Computed values

When ordered Sn0.0625Si0.4375Ge0.5 [Cm, no. 8] (under biaxial strain of -1.2% in the (100) plane) is calculated with PBE, the largest Ge–ligand distance in the first coordination shell is 2.634 Å and the relative change in the (100) interplanar spacing is 0.451 %.